AlN(0001) slab with its topmost Al atoms present as 75% Al–NH2 and 25% Al–NH3, band of the wag of NH2 bonded to Al (mixed with the rock of NH2 bonded to Al; Al-N stretch of NH2 bonded to Al; the highest in wavenumber of 4 such; one mode per cell), cell covering 1.0 square nanometres / r²SCAN+rVV10 (remark: the slab has an unscreened polarization field) / band composition (share of the assigned motion): 35 %
β-Si3N4(0001) with surface densities of 6.0 nm⁻² for NH2 and 6.0 nm⁻² for NH, band of the wag of NH2 bonded to Hf and Si (mixed with the twist of NH2 bonded to Hf and Si; the higher in wavenumber of 2 such; one mode per cell) at the reacting site after the step N-HfCl2(NH2)* + NH3 → N-HfCl(NH2)2* + HCl (earlier: HfCl4 binds at N-H and loses Cl as HCl, then NH3 replaces the grafted group's Cl with NH2, releasing HCl), cell covering 1.5 square nanometres / r²SCAN+rVV10 (remark: the product may have lower forms) / band composition (share of the assigned motion): 57 %
hydroxylated alpha-Al2O3 (0001) carrying 15.3 × 10¹⁴ bridging OH/cm², band of the bend of OH bonded to two Al (mixed with the Mo-O stretch of O bonded to Al and Mo; the 2nd highest in wavenumber of 4 such; one mode per cell) at the reacting site after the step O-H* + MoCl5 → O-MoCl4* + HCl, cell covering 1.4 square nanometres / r²SCAN+rVV10 (remark: the product may have lower forms) / band composition (share of the assigned motion): 61 %
OH-terminated α-cristobalite SiO2(101) with 4.9 single Si-OH groups per nm², band of the bend of HfH bonded to two Cl and two O (mixed with the motion of the slab's own bonds; Si-O stretch of OH bonded to Hf and Si; one mode per cell) at the reacting site after the step O-HfCl3* + H2 → O-HfHCl2* + HCl (earlier: HfCl4 binds at O-H and loses Cl as HCl), cell covering 1.6 square nanometres / r²SCAN+rVV10 (remark: the product may have lower forms; less sure, as it couples to atoms that were held) / band composition (share of the assigned motion): 44 %
Ru(0001) (clean), band of the up-and-down vibration of H bonded to three Ru (mixed with the in-plane vibration of H bonded to three Ru; one mode per cell) at the reacting site after the step C5H5* → C5H4* + H* (earlier: Cp is adsorbed alone), cell covering 1.0 square nanometres / r²SCAN+rVV10 (remark: the product may have lower forms) / band composition (share of the assigned motion): 79 %
Mo(110) (clean), band of the bend of CH bonded to two C and two Mo (the 7th highest in wavenumber of 7 such; 3 modes per cell) at the reacting site before the step C5H5* → C5H4* + H* (earlier: Cp is adsorbed alone), cell covering 1.1 square nanometres / r²SCAN+rVV10 / band composition (share of the assigned motion): 72 %
H/Si(100)-(2×1) at 1 ML coverage (one H on each dimerized Si), band of the skeletal bend at CH bonded to two C and Ru (mixed with the skeletal bend at Ru bonded to five C and two Si; bend of CH bonded to two C and Ru; the higher in wavenumber of 2 such; one mode per cell) at the reacting site after the step Si-H* + Ru(EtCp)(dmpd) → Si-Ru(EtCp)* + Hdmpd (dmpd = 2,4-dimethylpentadienyl), cell covering 1.2 square nanometres / r²SCAN+rVV10 (remark: the product may have lower forms) / band composition (share of the assigned motion): 35 %
OH-functionalized 4H-SiC(0001) with one group per top-layer Si atom, band of the rock of CH3 bonded to N (mixed with the antisymmetric N-C stretch of CH3 bonded to N; the lower in wavenumber of 2 such; 9 modes per cell) at the reacting site after the step O-H* + Hf(NMe2)4 → O-Hf(NMe2)3* + HNMe2, cell covering 1.0 square nanometres / r²SCAN+rVV10 (remark: an idealized termination; the product may have lower forms) / band composition (share of the assigned motion): 74 %
hydroxylated (-111) face of monoclinic-phase HfO2 with singly coordinated OH at 2.3 nm⁻² and bridging OH at 2.3 nm⁻², band of the antisymmetric Hf-O stretch of O bonded to three Hf and Si (one mode per cell) at the reacting site after the step O-H* + SiH3(NSi2H6) → O-SiH3* + disilazane, cell covering 1.3 square nanometres / r²SCAN+rVV10 (remark: the product may have lower forms; less sure, as it couples to atoms that were held) / band composition (share of the assigned motion): 56 %
Ir(111) (clean), band of the in-plane vibration of H bonded to three Ir (mixed with the rock of CH2 bonded to two Ir; the higher in wavenumber of 2 such; one mode per cell) at the reacting site after the step Me* → CH2* + H* (earlier: Me is adsorbed alone), cell covering 1.0 square nanometres / r²SCAN+rVV10 (remark: other bonds also changed, which the equation doesn't show; the product may have lower forms) / band composition (share of the assigned motion): 71 %
W(110) (clean), band of the bend of CH bonded to two C and three W (mixed with the C-C stretch of CH bonded to two C and two W; bend of CH bonded to two C and W; the 2nd highest in wavenumber of 3 such; one mode per cell) at the reacting site after the step RuCp2 → Ru(C5H5)* + C5H5*, cell covering 1.1 square nanometres / r²SCAN+rVV10 (remark: the product may have lower forms) / band composition (share of the assigned motion): 43 %
amorphous InGaZnO4 with a surface OH density of 6.9 nm⁻², band of the bend of OH bonded to two Zn (mixed with the bend of OH bonded to Ga; the higher in wavenumber of 2 such; one mode per cell) at the reacting site before the step O-SiH3* + H2O → O-SiH2(OH)* + H2 (earlier: SiH3(NiPr2) binds at O-H and loses NiPr2 as HNiPr2), cell covering 1.2 square nanometres / r²SCAN+rVV10 (remark: one small patch, and a learned potential made the glass) / band composition (share of the assigned motion): 59 %